Compound; Space group; Method; Result
Sr7CaRh2O12; R32, rhombohedral; DFT-r2SCAN; "Rh 4d orbital occupancy per atom 7.0; DOS-weighted average of E − E_VBM over occupied Rh 4d states -3.38 eV; O 2p orbital occupancy per atom 5.2; DOS-weighted average of E − E_VBM over occupied O 2p states -2.66 eV"
YAu3Zn9; C2/m; DFT-r2SCAN; average volume per atom 16.3 A^3/atom
Na2HfSe3; C2/m, monoclinic; DFT-r2SCAN; splitting of the top two valence bands 0.00 eV
Hf2ON2; P1; DFT-r2SCAN; "minimum hafnium–nitrogen bond distance d_min 2.08 Å; minimum hafnium–oxygen bond distance d_min 2.12 Å"
Rb2LiSbBr6; Fm-3m, cubic; r2SCAN+rVV10; "Rb-site Vzz 0.00 ×10²¹ V/m²; Li-site Vzz 0.00 ×10²¹ V/m²; Sb-site Vzz 0.00 ×10²¹ V/m²; Br-site Vzz 24.5 ×10²¹ V/m²; ηQ(Br) 0.00; modulus of the bromine nuclear quadrupole coupling e²Qq/h 183 MHz"
C12H14Br2I4N2Pb; P21/c, monoclinic; r2SCAN + spin-orbit coupling; "hole-band spin splitting 0.00 meV; linear-in-k valence-band spin-splitting parameter 0.00 eV Å; spin splitting ΔCB 0.00 meV; conduction-band spin-splitting coefficient α 0.00 eV Å"
CdCN2; R-3m; DFT-r2SCAN; incompressibility 99 GPa
Ca2Pt4GeAs3; P-4m2, tetragonal; DFT-r2SCAN; formation energy per atom -0.78 eV atom⁻¹
Ba4GaI2Br; P2/m, monoclinic; r2SCAN+rVV10; "C_abs/V of a small sphere in water (400–700 nm) 23 μm²/μm³; C_abs/V of a small sphere in water (700–1350 nm) 17 μm²/μm³"
CuInPuS3; Cmcm, orthorhombic; DFT-r2SCAN; "hole eff. mass (b direction) 0.86 mₑ; effective hole mass parallel to a 1.7 mₑ; effective mass of holes in the c direction 2.0 mₑ"
Ag5AsSe6; C2/m, monoclinic; DFT-r2SCAN; "average net Bader charge per Ag atom 0.41 e; average net Bader charge per As atom 0.62 e; average net Bader charge per Se atom -0.45 e"
TiGe2O6; C2/c; DFT-r2SCAN; "minimum germanium–oxygen bond distance d_min 1.73 Å; minimum titanium–oxygen bond distance d_min 1.82 Å"
Ti4CuZnC2; P-6m2, hexagonal; DFT-r2SCAN; "minimum titanium–carbon bond distance d_min 2.09 Å; minimum titanium–copper bond distance d_min 2.72 Å; minimum titanium–zinc bond distance d_min 2.85 Å"
MgV4GaC2; P-6m2, hexagonal; DFT-r2SCAN; average volume per atom 12.5 A^3/atom
Ba2LaPd9; R-3m, rhombohedral; DFT-r2SCAN; "lightness (L*) 78; CIELAB red-green coordinate a* -1; CIELAB b* (+ yellow, − blue) 2; chroma C* 2"
Ti3Ni2Pd2P4; Pm, monoclinic; DFT-r2SCAN; average volume per atom 14.2 A^3/atom